amorphous InGaZnO4 (cooled at 3 K/ps), Zn atom (bonded to 4 O; 3.44 Å from the defect) at an O vacancy (charge +2; the missing O was bonded to 2 In and 1 Ga; nearest metals In at 2.5 Å, In at 2.6 Å, Ga at 2.6 Å, Ga at 3.2 Å and Zn at 3.2 Å); HSE06 on r2SCAN geometries (remark: such values missed their lab check; a learned potential made the glass); quadrupole coupling C_Q of ⁶⁷Zn: 20.4 MHz